Within DFT-PBE, a two-dimensional crystal of BN (biaxial in-plane strain ε = +0.75%) is found to have a lowest zone-centre optic mode frequency (negative when imaginary) of 802.7 cm⁻¹.

Within DFT-PBE, TiRuIr2O8 (Pmmm) is found to have a lowest zone-centre optic mode frequency (negative when imaginary) of -135.9 cm⁻¹.

Within DFT (r2SCAN), ThTiB₄ (Cmmm, no. 65) is found to have a lowest zone-centre optic mode frequency (negative when imaginary) of 127.5 cm⁻¹.

CaMg₂Bi₂ (P3̄m1, no. 164) was studied in DFT (r2SCAN), where its lowest zone-centre optic mode frequency (negative when imaginary) equals 58.69 cm⁻¹.

Within MACE-MPA-0 (machine-learned potential), Au₄InSb (F4̄3m, no. 216) is found to have a lowest zone-centre optic mode frequency (negative when imaginary) of -40.53 cm⁻¹.

Within MACE-MPA-0 (machine-learned potential), Pb₂CGe (Pmn2₁, no. 31) is found to have a lowest zone-centre optic mode frequency (negative when imaginary) of 32.37 cm⁻¹.

Y₂ScAlN₄ (R3m, no. 160) was studied in DFT-PBEsol, where its lowest zone-centre optic mode frequency (negative when imaginary) equals 117.0 cm⁻¹.

Within PET-OMat-S (machine-learned potential), W₂SiGe₃ (Cm, no. 8) is found to have a lowest zone-centre optic mode frequency (negative when imaginary) of 10.62 cm⁻¹.

Within DFT-PBE, Ag₃Cl₂Br (P6̄m2, no. 187) is found to have a lowest zone-centre optic mode frequency (negative when imaginary) of -38.54 cm⁻¹.

Within PET-OMat-S (machine-learned potential), Ge₆SSe₃Te₂ (C2/m, no. 12) is found to have a lowest zone-centre optic mode frequency (negative when imaginary) of -123.5 cm⁻¹.

L12 AuAg₃ was studied in DFT-PBE, where its lowest zone-centre optic mode frequency (negative when imaginary) equals 92.68 cm⁻¹.

HfNF (F4̄3m, no. 216) was studied in DFT-PBEsol, where its lowest zone-centre optic mode frequency (negative when imaginary) equals 249.6 cm⁻¹ and its average high-frequency dielectric constant equals 6.139.